Simulation summary

## gallium nitride GaN, antimony at the gallium position, charge +1, spin 1/2, about C3v symmetry, nucleus: Ga with 4 N at 1.93 to 1.96 Å, 1.96 Å from the atom with the most spin, mean of 3 alike
r2SCAN on HSE06 geometries results
remark: the isotropic part lacks core polarization; in a test radical the isotropic part was over 25% off the all-electron value
isotropic ⁶⁹Ga hyperfine coupling a: -9.89 MHz
axial ⁶⁹Ga hyperfine coupling b (A∥ = a + 2b): 1.23 MHz

## monoclinic indium gallium zinc oxide InGaZnO4 (space group P2/m, monoclinic), lithium at the zinc position, Ga and Zn ordered in rows, charge +1, spin 1, about C1 symmetry, nucleus: Ga with 4 O at 1.84 to 1.87 Å, 2.66 Å from the atom with the most spin
PBEsol on HSE06 geometries results
remark: the isotropic part lacks core polarization
isotropic ⁶⁹Ga hyperfine coupling a: -12.3 MHz
axial ⁶⁹Ga hyperfine coupling b (A∥ = a + 2b): -0.10 MHz

## β-Ga2O3 (space group C2/m, monoclinic), carbon interstitial defect, charge +3, spin 1/2, about Cs symmetry, nucleus: Ga with 6 O at 1.91 to 2.11 Å, 4.84 Å from the atom with the most spin, mean of 2 alike
PBEsol on HSE06 geometries results
remark: this charge is never the stable one; the isotropic part lacks core polarization
isotropic ⁶⁹Ga hyperfine coupling a: 43.9 MHz
axial ⁶⁹Ga hyperfine coupling b (A∥ = a + 2b): 0.83 MHz

## gallium phosphide GaP, gallium vacancy, charge 0, spin 3/2, about Td symmetry, nucleus: Ga with 4 P at 2.36 Å, 4.58 Å from the atom with the most spin, mean of 12 alike
DD-PBE0 on HSE06 geometries results
remark: the isotropic part lacks core polarization
isotropic ⁶⁹Ga hyperfine coupling a: -3.23 MHz
axial ⁶⁹Ga hyperfine coupling b (A∥ = a + 2b): -0.10 MHz

## gallium arsenide GaAs, hydrogen interstitial defect, charge 0, spin 1/2, about C3v symmetry, nucleus: Ga with 4 As at 2.44 to 2.46 Å, 5.86 Å from the atom with the most spin, mean of 3 alike
r2SCAN on HSE06 geometries results
remark: this charge is never the stable one; the isotropic part lacks core polarization; in a test radical the isotropic part was over 25% off the all-electron value
isotropic ⁶⁹Ga hyperfine coupling a: 101 MHz
axial ⁶⁹Ga hyperfine coupling b (A∥ = a + 2b): 3.12 MHz